First-principles data

cubic niobium(IV) carbide [Fm-3m, no. 225], vacancy-mediated silver diffusion, occupying the Nb lattice site, associated with a missing Nb atom; r2SCAN; Bader charge of Ag (in the lowest state): -0.10 e; magnetic moment of Ag (in the lowest state): 0 μB; relaxation volume (in the lowest state): 0.2 Å³; shortest Ag-C distance (in the lowest state): 2.43 Å; shortest Ag-Nb distance (in the lowest state): 2.84 Å
extra Ag atom in OSG (SiCOH) with a methyl group on every Si, charge: +1, configurational average over supercells; r2SCAN (remark: the glass is a bond-switching model); Bader charge of Ag (at the start of migration): 0.71 e; net spin moment (at the start of migration): 0.0 μB; distance from Ag to its nearest atom (at the start of migration): 2.26 Å; strain energy of the glass (at the start of migration): 0.41 eV
Pd2Si [P-62m], interstitial Ag; r2SCAN; Bader charge of Ag: -0.05 e; magnetic moment of Ag: 0 μB; relaxation volume: 20.1 Å³; shortest Ag-Si distance: 2.55 Å; shortest Ag-Pd distance: 2.61 Å
cubic trinickel silicide [Pm-3m, no. 221], interstitial silver diffusion; r2SCAN; Bader charge of Ag (at the transition state): -0.62 e; magnetic moment of Ag (at the transition state): 0 μB; relaxation volume (at the transition state): 29.2 Å³; shortest Ag-Ni distance (at the transition state): 2.24 Å; shortest Ag-Si distance (at the transition state): 2.29 Å